[optB86b-vdW on r2SCAN geometries] vanadium aluminum carbide (space group No. 194), antimony diffusing by the vacancy mechanism, substituting for Al, as a complex with a vacant Al site (remark: not checked against measurements; activation energies built on it missed their lab check): migration barrier within the (001) plane = 0.84 eV, peak energy of the highest impurity–vacancy exchange step, measured from the most strongly bound impurity–vacancy pair = 0.55 eV
[PBEsol on r2SCAN geometries] dititanium nitride (space group No. 136), Ga(i) diffusion (remark: not checked against measurements): energy barrier for migration parallel to [001] = 0.08 eV, migration barrier in all three dimensions = 2.56 eV, formation energy of the highest transition state for Ga migration, referenced to bulk Ga = 3.82 eV
[RPBE on r2SCAN geometries] OsAl (space group No. 221), gallium diffusing by the vacancy mechanism, substituting for Al, as a complex with a vacant Al site (remark: not checked against measurements; an upper bound; activation energies built on it missed their lab check): migration barrier in all three dimensions = 3.60 eV, peak energy of the highest impurity–vacancy exchange step, measured from the most strongly bound impurity–vacancy pair = 3.07 eV
[PBEsol] theta-alumina, Fe(i) diffusion, path: the lowest for long-range travel along one line, charge +1 (remark: not checked against measurements): migration barrier = 0.23 eV, migration volume (positive if pressure raises the barrier) = 0.2 Å3
[optB86b-vdW on r2SCAN geometries] hafnium (space group No. 194), scandium diffusing by the vacancy mechanism, substituting for Hf, as a complex with a vacant Hf site (remark: not checked against measurements): migration barrier in all three dimensions = 0.96 eV, peak energy of the highest impurity–vacancy exchange step, measured from the most strongly bound impurity–vacancy pair = 0.77 eV, solute–vacancy binding enthalpy at 0 K (positive when the pair is bound) = 0.00 eV
[r²SCAN] Si vacancy on the Si-terminated (101) surface of ThSi2-type LaSi2, unreconstructed surface (remark: this method missed its lab check on pure metals' adatoms; its lowest form is 2 × Si vacancy plus Si adatom; a lower path may exist; a lower form of the defect may exist; may not be converged with the cell's size; uses lower magnetic states in which it wasn't relaxed; another, rearranged cut of this plane is lower; this ideal face wouldn't be stable in equilibrium): migration energy E_m for motion across [010] = 2.13 eV, transition-state energy relative to the unreconstructed defect for migration perpendicular to [010] = 2.11 eV
[RPBE on r2SCAN geometries] ruthenium monosilicide (space group No. 221), Ti(i) diffusion (remark: not checked against measurements): migration barrier in all three dimensions = 2.07 eV, formation energy of the highest transition state for Ti migration, referenced to bulk Ti = 7.18 eV, energy of the true interstitial relative to the lowest-energy configuration, in which it occupies a host site = 1.67 eV, E_m for the direct interstitial mechanism, solute never residing on a host site = 0.63 eV
[PBEsol on r2SCAN geometries] ScAl (space group Pm-3m), Y migration by the vacancy mechanism, starting from Y on Al's site and a vacancy of Al, whose lowest pair has Y moved to Sc's site (remark: not checked against measurements; the whole cell distorts, so it may depend on the cell's size; an upper bound; activation energies built on it missed their lab check): migration barrier in all three dimensions = 3.02 eV, peak energy of the highest impurity–vacancy exchange step, measured from the most strongly bound impurity–vacancy pair = 1.76 eV
[RPBE on r2SCAN geometries] tungsten mononitride (space group No. 221), Mg(i) diffusion (remark: not checked against measurements; a structure wasn't relaxed in its final electronic state): migration barrier in all three dimensions = 7.20 eV, formation energy of the highest transition state for Mg migration, referenced to bulk Mg = 6.40 eV
[RPBE on r2SCAN geometries] tungsten disilicide (space group No. 139), Sn(i) diffusion (remark: not checked against measurements): migration barrier within the (001) plane = 2.63 eV, E_m (3D), upper bound = 3.83 eV
[RPBE on r2SCAN geometries] zirconium disilicide (space group No. 63), Na(i) diffusion, c < a < b setting (remark: not checked against measurements): energy barrier for migration parallel to [001] = 0.99 eV, migration barrier within the (010) plane = 1.04 eV, E_m (3D), upper bound = 3.21 eV, formation energy of the highest transition state for Na migration, referenced to bulk Na = 5.40 eV
[r²SCAN] diffusion of the interstitial N along the coincidence interface of C54 TiSi2(001) with Si-terminated 3C-SiC(111), surface unit cell ratio 3:7, rotation angle 10.7°, SiC strain 1.6% and 1%, axis convention a < b < c (remark: this method missed its lab check; an idealized interface): migration activation energy E_a,m parallel to [110] = 2.74 eV, migration energy in the plane, orthogonal to [110] = 2.74 eV, excess migration barrier over bulk for the easiest direction = 1.80 eV, migration barrier in the easiest direction minus the bulk's, plus the segregation energy = -0.78 eV
[r²SCAN] RuTi (space group No. 221), tantalum diffusing by the vacancy mechanism, substituting for Ti, as a complex with a vacant Ti site (remark: not checked against measurements; activation energies built on it missed their lab check): migration barrier in all three dimensions = 3.46 eV, peak energy of the highest impurity–vacancy exchange step, measured from the most strongly bound impurity–vacancy pair = 3.46 eV
[PBEsol on r2SCAN geometries] Ta4N3 (space group I4/mmm), Ir migration by the interstitial mechanism, vacancy-ordered rock-salt structure (remark: not checked against measurements): migration barrier within the (001) plane = 3.46 eV, E_m (3D), upper bound = 5.18 eV, formation energy of the highest transition state for Ir migration, referenced to bulk Ir = 8.72 eV
[RPBE on r2SCAN geometries] Ti5Si3 (space group P63/mcm), Mg migration by the vacancy mechanism, on Ti's site, paired with a vacancy of Ti (remark: not checked against measurements; a structure wasn't relaxed in its final electronic state; activation energies built on it missed their lab check): energy barrier for migration parallel to [001] = 2.65 eV, E_m (3D), upper bound = 3.11 eV, peak energy of the highest impurity–vacancy exchange step, measured from the most strongly bound impurity–vacancy pair = 1.46 eV
[r²SCAN] niobium trialuminide (space group No. 139), aluminum vacancy (V(Al)) diffusion, matrix self-diffusion (remark: not checked against measurements; activation energies built on it missed their lab check): migration barrier within the (001) plane = 1.04 eV, E_m (3D), upper bound = 1.32 eV
[PBEsol on r2SCAN geometries] Ti2AlN (space group P63/mmc), Nb migration by the interstitial mechanism (remark: not checked against measurements): migration barrier within the (001) plane = 0.51 eV, formation energy of the highest transition state for Nb migration, referenced to bulk Nb = 3.95 eV
[optB86b-vdW on r2SCAN geometries] iridium monosilicide (space group No. 62), Be(i) diffusion, lattice constants ordered as b < a < c (remark: not checked against measurements): migration barrier in all three dimensions = 1.58 eV, formation energy of the highest transition state for Be migration, referenced to bulk Be = 1.45 eV
[PBEsol] diffusion of the pair of substitutional Cl and a vacancy on Ni sites along the (101) twin boundary in MnP-type NiSi (remark: not checked against measurements; a lower path may exist): migration activation energy E_a,m parallel to [-101] = 2.34 eV
[optB86b-vdW on r2SCAN geometries] zirconium diboride (space group No. 191), potassium diffusing by the vacancy mechanism, substituting for Zr, as a complex with a vacant Zr site (remark: not checked against measurements; activation energies built on it missed their lab check): migration barrier within the (001) plane = 4.94 eV, E_m (3D), upper bound = 8.15 eV, peak energy of the highest impurity–vacancy exchange step, measured from the most strongly bound impurity–vacancy pair = 1.73 eV
[r²SCAN] Ta4N5 (space group No. 87), Mo(i) diffusion (remark: not checked against measurements): migration barrier in all three dimensions = 4.83 eV, formation energy of the highest transition state for Mo migration, referenced to bulk Mo = 6.87 eV
[r²SCAN] MoSi2 (space group I4/mmm), Ir migration by the vacancy mechanism, on Mo's site, paired with a vacancy of Mo (remark: not checked against measurements; an upper bound; activation energies built on it missed their lab check): migration barrier within the (001) plane = 6.24 eV, E_m (3D), upper bound = 9.14 eV, peak energy of the highest impurity–vacancy exchange step, measured from the most strongly bound impurity–vacancy pair = 4.40 eV
[r²SCAN] zirconium nitride (space group No. 225), potassium diffusing by the vacancy mechanism, substituting for Zr, as a complex with a vacant Zr site (remark: not checked against measurements; activation energies built on it missed their lab check): migration barrier in all three dimensions = 4.12 eV, peak energy of the highest impurity–vacancy exchange step, measured from the most strongly bound impurity–vacancy pair = 2.47 eV
[PBEsol] diffusion of the pair of substitutional In and a vacancy on Al sites in bulk L12 Al3Sc (remark: not checked against measurements): migration energy = 1.05 eV
[r²SCAN] nickel disilicide (space group No. 225), Ge(i) diffusion (remark: not checked against measurements): migration barrier in all three dimensions = 1.07 eV, formation energy of the highest transition state for Ge migration, referenced to bulk Ge = 5.95 eV
[r²SCAN] dimolybdenum carbide (space group No. 60), titanium diffusing by the vacancy mechanism, substituting for Mo, with an Mo vacancy partner, cell setting a < c < b (remark: not checked against measurements; activation energies built on it missed their lab check): energy barrier for migration parallel to [100] = 2.66 eV, upper limit of the migration energy within the (010) plane = 2.67 eV, E_m (3D), upper bound = 2.74 eV, peak energy of the highest impurity–vacancy exchange step, measured from the most strongly bound impurity–vacancy pair = 2.66 eV
[r²SCAN] diffusion of the F interstitial or interstitialcy along the (11-22) twin boundary in WC-type TaN (remark: not checked against measurements): migration activation energy E_a,m parallel to [1-100] = 3.57 eV, migration activation energy E_a,m parallel to [11-2-3] = 0.36 eV, excess migration barrier over bulk for the easiest direction = -3.49 eV, migration barrier in the easiest direction minus the bulk's, plus the segregation energy = -8.13 eV
[HSE06 on r2SCAN geometries] ZrC (space group Fm-3m), Mo migration by the interstitial mechanism (remark: not checked against measurements; a hybrid on so coarse a k-mesh is unreliable in a metal): migration barrier in all three dimensions = 1.35 eV
[r²SCAN] hafnium carbide (space group No. 225), manganese diffusing by the vacancy mechanism, substituting for Hf, as a complex with a vacant Hf site (remark: not checked against measurements; a lower path may be missing; activation energies built on it missed their lab check): migration barrier in all three dimensions = 5.04 eV, peak energy of the highest impurity–vacancy exchange step, measured from the most strongly bound impurity–vacancy pair = 4.29 eV
[optB86b-vdW on r2SCAN geometries] titanium monosilicide (space group No. 62), Sn(i) diffusion, setting with b shortest and a longest (remark: not checked against measurements): energy barrier for migration parallel to [100] = 2.16 eV, migration barrier in all three dimensions = 2.85 eV, formation energy of the highest transition state for Sn migration, referenced to bulk Sn = 7.73 eV, energy of the true interstitial relative to the lowest-energy configuration, in which it occupies a host site = 2.38 eV, E_m for the direct interstitial mechanism, solute never residing on a host site = 0.60 eV
[RPBE on r2SCAN geometries] nickel monoaluminide (space group No. 221), niobium diffusing by the vacancy mechanism, substituting for Ni, as a complex with a vacant Ni site (remark: not checked against measurements; an upper bound; activation energies built on it missed their lab check): migration barrier in all three dimensions = 2.41 eV, peak energy of the highest impurity–vacancy exchange step, measured from the most strongly bound impurity–vacancy pair = 1.52 eV
[RPBE on r2SCAN geometries] iridium oxide (space group No. 136), interstitial vanadium diffusion (remark: not checked against measurements): energy barrier for migration parallel to [001] = 0.23 eV, migration barrier in all three dimensions = 1.41 eV, formation energy of the highest transition state for V migration, referenced to bulk V = 0.20 eV